DFT results

1. trigonal FeMn2CoNi8 (P-31m): PBEsol bulk modulus B0 187 GPa